Calculated properties

Na<sub>2</sub>ZnSiTe<sub>4</sub> in I-4 by DFT-PBEsol -> m<sub>e</sub>* 1.40 m_e
ordered Sr<sub>0.5</sub>Ca<sub>0.5</sub>O in R-3m by DFT (LDA) -> m<sub>e</sub>* 0.51 m_e
BaSrBiBr in R-3m by DFT-PBEsol -> m<sub>e</sub>* 0.20 m_e
NbRhSi in F-43m by DFT-PBEsol -> m<sub>e</sub>* 0.17 m_e
ScTlSSe in P-6m2 by DFT-r2SCAN (remark: doubtful) -> m<sub>e</sub>* 0.47 m_e
Li<sub>3</sub>Nb<sub>2</sub>VCo<sub>3</sub>Al<sub>3</sub> in Imm2 by DFT-PBEsol (remark: doubtful) -> m<sub>e</sub>* 0.37 m_e
RbAgF2 in R-3m by BEEF-vdW -> m<sub>e</sub>* 0.96 m_e
ordered AgAlSe<sub>0.5</sub>S<sub>1.5</sub> in C2 by DFT-PBEsol -> m<sub>e</sub>* 0.19 m_e
Rb<sub>2</sub>TlInO<sub>4</sub> in P2/m by r2SCAN+D3(BJ)-ATM -> m<sub>e</sub>* 0.31 m_e
Sc<sub>4</sub>In<sub>3</sub>N<sub>7</sub> in R3m by DFT-PBEsol -> m<sub>e</sub>* 0.50 m_e
AgInSiS<sub>4</sub> in I-4 by DFT-PBEsol -> m<sub>e</sub>* 0.26 m_e
ordered Cs<sub>1.5</sub>K<sub>0.5</sub>AuP in Pm by DFT-r2SCAN -> m<sub>e</sub>* 0.43 m_e
Cs2Sn2Br5Cl in Pmc21 by r2SCAN+D3(BJ) -> m<sub>e</sub>* 0.65 m_e
LuRhH<sub>6</sub> in R-3m by DFT-PBEsol (remark: doubtful) -> m<sub>e</sub>* 0.50 m_e
Rb<sub>2</sub>HfCl<sub>2</sub>I<sub>4</sub> in C2/m by DFT-r2SCAN (remark: doubtful) -> m<sub>e</sub>* 1.50 m_e
MgAl<sub>2</sub>Te<sub>4</sub> in P-42m by DFT-r2SCAN (remark: doubtful) -> m<sub>e</sub>* 0.23 m_e
ScNaF4 in P4/mmm by rev-vdW-DF2 -> m<sub>e</sub>* 3.00 m_e
HfZr<sub>2</sub>SiO<sub>8</sub> in I-42m by DFT (LDA) -> m<sub>e</sub>* 1.48 m_e
LiCuGa<sub>2</sub>Se<sub>2</sub>S<sub>2</sub> in C2 by r2SCAN+rVV10 -> m<sub>e</sub>* 0.20 m_e
In<sub>2</sub>AsPSe<sub>8</sub> in P1 by MVS -> m<sub>e</sub>* 0.52 m_e
Cu<sub>2</sub>CdCl<sub>4</sub> in P-42m by DFT-r2SCAN -> m<sub>e</sub>* 0.35 m_e
LiBaAlBi2 in I-4m2 by mTASK -> m<sub>e</sub>* 0.25 m_e
La<sub>3</sub>NOS<sub>2</sub> in C2/m by DFT-r2SCAN -> m<sub>e</sub>* 1.02 m_e
PbGe<sub>2</sub>Cl<sub>6</sub> in C2/m by DFT-PBEsol -> m<sub>e</sub>* 0.51 m_e